rs-AlN with 18.8% Hf and 6.25% charge-compensating vacancies on the cation sites, unstressed, disorder represented by a single Al36Hf9N48 quasirandom cell by HSE06 on r2SCAN+rVV10 geometries (remark: not checked against measurements) → VBO vs. wurtzite phase, anion-site alignment 0.02 eV, ΔCBM vs. wurtzite, anion alignment -0.71 eV
In-doped layered hexagonal Al0.67Sc0.33N (2.08% of cation sites, layers held flat), unstressed, disorder represented by a single Al31Sc16InN48 quasirandom cell by HSE06 on r2SCAN+rVV10 geometries (remark: not checked against measurements) → VBO vs. wurtzite phase, anion-site alignment 1.30 eV, ΔCBM vs. wurtzite, anion alignment -0.54 eV